Calculated properties

* thermal atomic layer deposition of rhodium on Rh(111) from alternating pulses of Rh(hfac)(CO)2 and B2H6, doses: 10 Pa for 2 s then 100 Pa for 10 s, with 5 s purges, hfac: hexafluoroacetylacetonate: a mean-field microkinetic model on rev-vdW-DF2 (worse than guessing on published processes) (remark: this model missed its lab check; the model has no sink for the precursor's carbon, so any that stays limits growth; saturation is unsure, as dense layers rebuild the surface; no growth of Rh, with solid B13C2 favoured; that may be false, as this functional puts deposition too far uphill) net Rh growth per cycle (100 °C) 0.00 atoms/nm²